Computed values

Task: estimate the PBEsol on HSE06 geometries result for a vacancy of O next to a vacancy of Zn in wurtzite ZnO (space group P63mc) (charge +1, spin 1/2, about C1 symmetry, nucleus: Zn with 4 O at 1.93 to 1.99 Å, 1.99 Å from the atom with the most spin) (remark: the isotropic part lacks core polarization).
Answer: isotropic ⁶⁷Zn hyperfine coupling a -14.2 MHz and axial ⁶⁷Zn hyperfine coupling b (A∥ = a + 2b) -2.25 MHz